Computed values

Task: estimate the HSE06, of the electrons alone, at long wavelengths result for orthorhombic In2TiO5 (Pnma, No. 62).
Answer: birefringence 0.118 and refr. index 2.138

Q: What does r²SCAN, of the electrons alone, at long wavelengths give for Sr2PbO4 (Pbam)?
A: The birefringence is 0.127 and the refr. index is 2.062.

Q: What does PBE0, of the electrons alone, at long wavelengths give for orthorhombic Bi2SiO5 (Cmc21, No. 36)?
A: The birefringence is 0.124 and the refr. index is 2.068.

Task: estimate the r²SCAN0, of the electrons alone, at long wavelengths result for MgAl2O4 spinel (Fd-3m).
Answer: birefringence 0.000 and refr. index 1.664
Measurements on it find a refractive index of 1.72 (spinel, visible light).

Task: estimate the r²SCAN, of the electrons alone, at long wavelengths result for chalcopyrite CuGaS2 (I-42d, No. 122).
Answer: birefringence 0.010 and refr. index 2.724
As measured, it has a size of the birefringence of 0.0057 (ne < no) and a refractive index of 2.67 (chalcopyrite).

Task: estimate the HSEsol, of the electrons alone, at long wavelengths result for orthorhombic Rb2SnO2 (P212121, No. 19).
Answer: birefringence 0.031 and refr. index 1.867

Task: estimate the r²SCAN, of the electrons alone, at long wavelengths result for wurtzite MgTe (P63mc, No. 186).
Answer: birefringence 0.022 and refr. index 2.226

Task: estimate the HSE06, on the structure from r²SCAN+U, of the electrons alone, at long wavelengths result for monoclinic LiGdMo2O8 (P2/c, No. 13).
Answer: birefringence 0.067 and refr. index 2.027
In the lab, LiGdMo2O8 (scheelite, I41/a) shows a refractive index of 1.95 (single crystal, approximate, both polarisations).

Task: estimate the B3LYP, of the electrons alone, at long wavelengths result for rhombohedral NaNbO3 (R-3c, No. 167).
Answer: birefringence 0.019 and refr. index 2.254

Task: estimate the r²SCANh, of the electrons alone, at long wavelengths result for chalcopyrite AgInS2 (I-42d).
Answer: birefringence 0.013 and refr. index 2.444
Experimentally, AgInS2 (I-42d) has a refractive index of 2.5 (chalcopyrite).

Task: estimate the PBE0, of the electrons alone, at long wavelengths result for trigonal CaHfBr6 (P-31m, No. 162).
Answer: birefringence 0.130 and refr. index 1.588

Q: What does HSE06, on the structure from r²SCAN, of the electrons alone, at long wavelengths give for monoclinic Sr3IrO6 (P21/c, No. 14)?
A: The birefringence is 0.048 and the refr. index is 2.142.

Q: What does r²SCANh, of the electrons alone, at long wavelengths give for chalcopyrite MgSiP2?
A: The birefringence is 0.046 and the refr. index is 2.704.

Q: What does HSE06, on the structure from r²SCAN, of the electrons alone, at long wavelengths give for triclinic CuV2O6 (P-1, No. 2)?
A: The birefringence is 0.151 and the refr. index is 2.118.

Q: What does r²SCAN, of the electrons alone, at long wavelengths give for monoclinic CuScAs2O7 (C2, No. 5)?
A: The birefringence is 0.237 and the refr. index is 2.051.

Q: What does HSEsol, of the electrons alone, at long wavelengths give for wurtzite ZnTe (P63mc, No. 186)?
A: The birefringence is 0.027 and the refr. index is 2.705.
As measured, ZnTe (cubic, F-43m) has a refractive index of 2.7 (at 10600 nm).